With DFT-PBE, we obtain for SnGe5Si10 [P1] (remark: doubtful) an effective mass of electrons of 0.22 m₀.